Computed values

We ran SCAN+rVV10 on a neutral In vacancy (site 2 of 2) in triclinic InGaBAs$_3$ in P1 (24-atom cell, from the pure elements) (remark: doubtful: it includes the strain energy of another functional's geometry) and found that its defect formation energy is 2.0 eV.
When tetragonal ZrPt$_7$Ge$_2$ (100) in I4/mmm (8.0 Å film) is calculated with mBEEF, the work function is 5.1 eV.